Crystal & Case & Functional & Remark & Quadrupole coupling C_Q of ¹⁷O [MHz] & Field-gradient asymmetry η \\
\hline
amorphous InGaZnO4 (cooled at 270 K/ps) & O atom (bonded to 1 In and 2 Ga; 2.52 Å from the defect) at an O vacancy holding one H (charge +1; as H on metal; the missing O was bonded to 2 In and 2 Zn; nearest metals Zn at 1.8 Å, Zn at 1.8 Å, In at 2.6 Å, In at 2.7 Å and Ga at 2.8 Å) & r2SCAN & such values missed their lab check; a learned potential made the glass & 4.73 & 0.40 \\